DFT results

When benitoite-type BaSi4O9 is calculated with HSE06 with spin-orbit coupling where it matters, over all directions, the mean electron mass is 0.61 m_e.
We ran r²SCAN+rVV10 on alpha-strontium metagermanate and found that its mean electron mass is 0.45 m_e.
When Sn6SiO8 (P63mc) is calculated with r²SCAN, without spin-orbit coupling, over all directions, the mean electron mass is 0.48 m_e.
We ran r²SCAN, over all directions on Ca3As2S6 (P-1) and found that its mean electron mass is 0.91 m_e.
When ilmenite-type magnesium metastannate (R-3) is calculated with HSE06 with spin-orbit coupling where it matters, over all directions, the mean electron mass is 0.33 m_e.
When Ag2HgSiO4 (Fmm2) is calculated with HSE06 with spin-orbit coupling where it matters, over all directions, the mean electron mass is 0.34 m_e.
We ran r²SCAN+rVV10, without spin-orbit coupling, over all directions on K2GeSe3 (P21/c) and found that its mean electron mass is 0.62 m_e.
We ran r²SCAN, without spin-orbit coupling, over all directions on LiGaGe2N4 (I-4) and found that its mean electron mass is 0.25 m_e.
When beryllium telluride (P63mc) is calculated with r²SCAN+rVV10, the mean electron mass is 0.40 m_e.
When TlHo2(AsO4)3 (C2/c) is calculated with r²SCAN+rVV10, the mean electron mass is 0.47 m_e.
When Pb2ThO4 (I4/mmm) is calculated with r²SCAN, over all directions, the mean electron mass is 0.35 m_e.
We ran r²SCAN+rVV10 on Sn3(SO4)2(SeO4)4 (P-1) and found that its mean electron mass is 0.70 m_e.
When silicon(IV) sulfide (P21/c) is calculated with r²SCAN+rVV10, without spin-orbit coupling, over all directions, the mean electron mass is 0.59 m_e.
When ZnBe2S3 (Cc) is calculated with r²SCAN, without spin-orbit coupling, over all directions, the mean electron mass is 0.40 m_e.
When Be2Si3CN4 (F222) is calculated with r²SCAN, the mean electron mass is 0.36 m_e.
When InGa2AlO6 (Pna21) is calculated with r²SCAN+rVV10, the mean electron mass is 0.29 m_e.
We ran r²SCAN+rVV10 on K2Ba3Hf2O5ClF5 (P4mm) and found that its mean electron mass is 0.54 m_e.
When indium digermanate (P21/c) is calculated with r²SCAN+rVV10, the mean electron mass is 0.27 m_e.
When La3CuSiSe7 (P63) is calculated with r²SCAN+rVV10, without spin-orbit coupling, over all directions, the mean electron mass is 0.85 m_e.
We ran r²SCAN+rVV10, without spin-orbit coupling, over all directions on Ac3AuSiSe7 (P63) and found that its mean electron mass is 0.77 m_e.
We ran HSE06 with spin-orbit coupling where it matters, over all directions on magnesium hafnate (R3c) and found that its mean electron mass is 0.86 m_e.
We ran r²SCAN+rVV10 on Ga2AlGe3As3O18 (P312) and found that its mean electron mass is 0.29 m_e.
When barium pyroarsenate (Pnma) is calculated with HSE06 with spin-orbit coupling where it matters, over all directions, the mean electron mass is 0.51 m_e.
When Zn4B6O13 (I-43m) is calculated with r²SCAN, the mean electron mass is 0.66 m_e.
When X2 phase yttrium oxyorthosilicate (carriers: electrons) is calculated with HSE06 with spin-orbit coupling where it matters, over all directions, the mean electron mass is 0.58 m_e.
We ran HSE06 with spin-orbit coupling where it matters, over all directions on Ga2Si3O9 (P-1) (carriers: electrons) and found that its mean electron mass is 0.40 m_e.
When zinc orthosilicate-I is calculated with r²SCAN+rVV10, the mean electron mass is 0.39 m_e.
We ran HSE06 with spin-orbit coupling where it matters, over all directions on BaGa4O7 (P312) and found that its mean electron mass is 0.33 m_e.
We ran r²SCAN, without spin-orbit coupling, over all directions on SiC (I-43d) and found that its mean electron mass is 0.40 m_e. As measured, SiC (α, wurtzite, P63mc) has an electron mass of 0.6 m_e.
We ran r²SCAN on BeGaSiN3 (P21) and found that its mean electron mass is 0.39 m_e.
We ran r²SCAN+rVV10, without spin-orbit coupling, over all directions on ZnBe3Se4 (I-42m) and found that its mean electron mass is 0.41 m_e.
When Li3Zn2Be2Al3S10 (P1) is calculated with r²SCAN, without spin-orbit coupling, over all directions, the mean electron mass is 0.44 m_e.